[DFT-r2SCAN] PbCdOCl2 [P21/c]: frequency of the strongest IR mode = 355 cm⁻¹, intensity of the strongest infrared line = 600 km/mol, total IR intensity = 1795 km/mol, highest polar longitudinal optical phonon frequency = 505 cm⁻¹
[DFT-r2SCAN] beta-BaP₂O₆: frequency of the strongest IR mode = 851 cm⁻¹, intensity of the strongest infrared line = 1021 km/mol, total IR intensity = 5718 km/mol, highest polar longitudinal optical phonon frequency = 1335 cm⁻¹
[DFT-r2SCAN] Cu2ZnGeSe2S2 [Pmn21]: frequency of the strongest IR mode = 263 cm⁻¹, intensity of the strongest infrared line = 198 km/mol, total IR intensity = 1346 km/mol, highest polar longitudinal optical phonon frequency = 374 cm⁻¹
[r2SCAN+U and HSE06] K₂VO(P₂O₇) [#100]: frequency of the strongest IR mode = 1040 cm⁻¹, intensity of the strongest infrared line = 2590 km/mol, total IR intensity = 8456 km/mol, highest polar longitudinal optical phonon frequency = 1271 cm⁻¹
[PBEsol+U] Hg2Mn2SF6 [Fd-3m]: frequency of the strongest IR mode = 263 cm⁻¹, intensity of the strongest infrared line = 880 km/mol, total IR intensity = 2540 km/mol, highest polar longitudinal optical phonon frequency = 393 cm⁻¹
[r2SCAN and HSE06] La₁₅GdO₂₄ [#5]: frequency of the strongest IR mode = 285 cm⁻¹, intensity of the strongest infrared line = 5123 km/mol, total IR intensity = 36536 km/mol, highest polar longitudinal optical phonon frequency = 555 cm⁻¹
[DFT-r2SCAN] SnNb₂O₆ [#146]: frequency of the strongest IR mode = 641 cm⁻¹, intensity of the strongest infrared line = 3215 km/mol, total IR intensity = 17149 km/mol, highest polar longitudinal optical phonon frequency = 937 cm⁻¹
[r2SCAN and HSE06] Cu₂F₅ [#15]: frequency of the strongest IR mode = 511 cm⁻¹, intensity of the strongest infrared line = 643 km/mol, total IR intensity = 2709 km/mol, highest polar longitudinal optical phonon frequency = 633 cm⁻¹
[r2SCAN+U and HSE06] Co₃AsO₈ [#12]: frequency of the strongest IR mode = 562 cm⁻¹, intensity of the strongest infrared line = 1731 km/mol, total IR intensity = 8115 km/mol, highest polar longitudinal optical phonon frequency = 710 cm⁻¹
[r2SCAN+rVV10 and r2SCAN] PdSiSe₃ [#12]: frequency of the strongest IR mode = 348 cm⁻¹, intensity of the strongest infrared line = 392 km/mol, total IR intensity = 779 km/mol, highest polar longitudinal optical phonon frequency = 467 cm⁻¹
[DFT-r2SCAN] AgHgPS₄ [#7]: frequency of the strongest IR mode = 503 cm⁻¹, intensity of the strongest infrared line = 490 km/mol, total IR intensity = 2470 km/mol, highest polar longitudinal optical phonon frequency = 550 cm⁻¹
[r2SCAN+rVV10 and r2SCAN] ScAsS₃ [#62]: frequency of the strongest IR mode = 218 cm⁻¹, intensity of the strongest infrared line = 601 km/mol, total IR intensity = 2667 km/mol, highest polar longitudinal optical phonon frequency = 389 cm⁻¹
[r2SCAN+rVV10 and r2SCAN] Bi₂InS₄Cl [#12]: frequency of the strongest IR mode = 169 cm⁻¹, intensity of the strongest infrared line = 1153 km/mol, total IR intensity = 4729 km/mol, highest polar longitudinal optical phonon frequency = 295 cm⁻¹
[r2SCAN+U and HSE06] farringtonite-type MgCo₂(PO₄)₂: frequency of the strongest IR mode = 1064 cm⁻¹, intensity of the strongest infrared line = 1787 km/mol, total IR intensity = 8372 km/mol, highest polar longitudinal optical phonon frequency = 1179 cm⁻¹
[DFT-r2SCAN] LaZnB₅O₁₀ [#14]: frequency of the strongest IR mode = 884 cm⁻¹, intensity of the strongest infrared line = 1490 km/mol, total IR intensity = 15883 km/mol, highest polar longitudinal optical phonon frequency = 1466 cm⁻¹
[r2SCAN+U and HSE06] Cr₃BO₆ [#62]: frequency of the strongest IR mode = 1013 cm⁻¹, intensity of the strongest infrared line = 1250 km/mol, total IR intensity = 8126 km/mol, highest polar longitudinal optical phonon frequency = 1110 cm⁻¹
[r2SCAN and HSE06] EuTiO₃Cl [#12]: frequency of the strongest IR mode = 326 cm⁻¹, intensity of the strongest infrared line = 1272 km/mol, total IR intensity = 7046 km/mol, highest polar longitudinal optical phonon frequency = 796 cm⁻¹
[r2SCAN+U and PBEsol+U] Ca₂CoHfO₆ [#14]: frequency of the strongest IR mode = 549 cm⁻¹, intensity of the strongest infrared line = 2051 km/mol, total IR intensity = 12503 km/mol, highest polar longitudinal optical phonon frequency = 702 cm⁻¹
[DFT-r2SCAN] CaCu2GeS4 [I-42m]: frequency of the strongest IR mode = 244 cm⁻¹, intensity of the strongest infrared line = 700 km/mol, total IR intensity = 2043 km/mol, highest polar longitudinal optical phonon frequency = 411 cm⁻¹
[DFT-r2SCAN] La₄SiO₈ [#62]: frequency of the strongest IR mode = 289 cm⁻¹, intensity of the strongest infrared line = 1573 km/mol, total IR intensity = 11343 km/mol, highest polar longitudinal optical phonon frequency = 904 cm⁻¹
[r2SCAN+U and HSE06] monoclinic Ba₂CoSi₂O₇: frequency of the strongest IR mode = 895 cm⁻¹, intensity of the strongest infrared line = 1492 km/mol, total IR intensity = 7332 km/mol, highest polar longitudinal optical phonon frequency = 1048 cm⁻¹
[DFT-r2SCAN] β-Li₂TiO₃ [#15]: frequency of the strongest IR mode = 255 cm⁻¹, intensity of the strongest infrared line = 1977 km/mol, total IR intensity = 6410 km/mol, highest polar longitudinal optical phonon frequency = 773 cm⁻¹
[r2SCAN+rVV10 and r2SCAN] Ag₃InTiSe₄ [#215]: frequency of the strongest IR mode = 303 cm⁻¹, intensity of the strongest infrared line = 651 km/mol, total IR intensity = 1079 km/mol, highest polar longitudinal optical phonon frequency = 313 cm⁻¹
[r2SCAN and HSE06] BaRhTeO₆ [#149]: frequency of the strongest IR mode = 459 cm⁻¹, intensity of the strongest infrared line = 2975 km/mol, total IR intensity = 5450 km/mol, highest polar longitudinal optical phonon frequency = 690 cm⁻¹
[r2SCAN+rVV10 and r2SCAN] Cs2S [Pnma]: frequency of the strongest IR mode = 137 cm⁻¹, intensity of the strongest infrared line = 182 km/mol, total IR intensity = 583 km/mol, highest polar longitudinal optical phonon frequency = 214 cm⁻¹
[r2SCAN+U and HSE06] Sr₂V₃O₈ [#12]: frequency of the strongest IR mode = 550 cm⁻¹, intensity of the strongest infrared line = 2554 km/mol, total IR intensity = 14373 km/mol, highest polar longitudinal optical phonon frequency = 838 cm⁻¹
[r2SCAN+U and HSE06] SrCoAs₂O₇ [#14]: frequency of the strongest IR mode = 779 cm⁻¹, intensity of the strongest infrared line = 591 km/mol, total IR intensity = 5687 km/mol, highest polar longitudinal optical phonon frequency = 930 cm⁻¹
[r2SCAN+U and HSE06] SrMnIrO₆ [#149]: frequency of the strongest IR mode = 469 cm⁻¹, intensity of the strongest infrared line = 6472 km/mol, total IR intensity = 9547 km/mol, highest polar longitudinal optical phonon frequency = 710 cm⁻¹
[DFT-r2SCAN] CuNbO₃ [#14]: frequency of the strongest IR mode = 206 cm⁻¹, intensity of the strongest infrared line = 1428 km/mol, total IR intensity = 8369 km/mol, highest polar longitudinal optical phonon frequency = 776 cm⁻¹
[r2SCAN+U+rVV10 and HSE06] FeSb₂F₈ [#2]: frequency of the strongest IR mode = 348 cm⁻¹, intensity of the strongest infrared line = 827 km/mol, total IR intensity = 3951 km/mol, highest polar longitudinal optical phonon frequency = 602 cm⁻¹
[DFT-r2SCAN] rhombohedral KIO3 [R3m]: frequency of the strongest IR mode = 709 cm⁻¹, intensity of the strongest infrared line = 1819 km/mol, total IR intensity = 2572 km/mol, highest polar longitudinal optical phonon frequency = 807 cm⁻¹
[DFT-r2SCAN] SrSi₇P₁₀ [#1]: frequency of the strongest IR mode = 506 cm⁻¹, intensity of the strongest infrared line = 1132 km/mol, total IR intensity = 7018 km/mol, highest polar longitudinal optical phonon frequency = 537 cm⁻¹